Calculated properties

vacant O site in amorphous In–Zn oxide (In:Zn = 5:1) was studied in HSE06 (relaxed in HSE06) + transition-state theory with r2SCAN prefactors (remark: a learned potential made the glass; not checked against measurements), where its sample-to-sample standard deviation of the diffusion activation energy, charge +2, 100–400 °C equals 0.18 eV.
Within transition-state theory on RPBE with r2SCAN+rVV10's prefactor, a single Ir adatom at a B step (with a triangular microfacet), with Al in every second site of its edge, of Ir(111) (remark: the same calculation in r2SCAN+rVV10 missed its lab check on barriers; the adatom is metastable, as it's lower once it enters or rearranges the surface; the added element's arrangement is assumed) is found to have a terrace site-to-site jump frequency per path at 25 °C of 1.6e+07 s⁻¹, a terrace site-to-site jump frequency per path at 100 °C of 1.7e+08 s⁻¹, a terrace site-to-site jump frequency per path at 250 °C of 2.6e+09 s⁻¹ and a terrace site-to-site jump frequency per path at 400 °C of 1.2e+10 s⁻¹.
gaseous TeF4 (name: tellurium tetrafluoride) was studied in ωB97M-V//ωB97X-D3(BJ), where its F 2p weight in the hole orbital created by vertical ionization equals 61 %, its Te 5s weight in the hole orbital created by vertical ionization equals 20 %, its Te 5p weight in the hole orbital created by vertical ionization equals 16 % and its r.m.s. radius of the orbital that loses an electron on vertical ionisation equals 1.8 angstrom.
A surface O atom (bonded to H and Zn, and to Al of the adsorbate; donating an H bond to O; 1.3 Å below the adsorbate-free surface's top heavy atom) beside reacted AlMe3 (split into C2H6Al (on O) and CH3 (on Ga)) on amorphous InGaZnO₄ with 6.9 OH groups/nm² (surface concentration Γ = 0.86 nm⁻²) was studied in r2SCAN on r2SCAN+rVV10 geometries (remark: one small patch, and a learned potential made the glass; the surface is metastable, as it has a lower form; other products may be lower), where its Bader effective charge of oxygen in the ground state equals -1.44 e and its Bader charge on O in the core-hole state, including the charge of the hole equals -0.94 e.